First-principles data

Within r2SCAN meta-GGA, LiPt2 (space group Fd-3m) is found to have a mass per unit volume of 13.13 g/cm³, an energy above the lowest-energy combination of other phases of 72 meV per atom, a cohesive energy (E_coh) of 4.77 eV per atom and a density of states at the Fermi level of 0.35 per eV per atom.
Within r2SCAN meta-GGA, TaVO5 (space group Pnma) is found to have a mass per unit volume of 4.50 g/cm³, an energy above the lowest-energy combination of other phases of -39 meV per atom and a cohesive energy (E_coh) of 6.67 eV per atom.